Computed values

| formula | theory | remark | result |
|---|---|---|---|
| Au(111) deposited on TeO2(101) | r2SCAN+rVV10 | this method failed a lab check: a work of adhesion's change between two substrates | ideal work of separation 0.540 J m⁻²; work of adhesion (capped at twice the metal surface energy) 0.540 J m⁻²; equilibrium wetting angle θ_eq 124 degrees |
| tetragonal In(110) deposited on cubic BeSe(110), coincidence cell 2 | r2SCAN+rVV10 with HSE06 band edges | this method failed a lab check: a barrier's change between two metals on one substrate | n-type SBH 1.66 eV; p-type SBH 1.68 eV |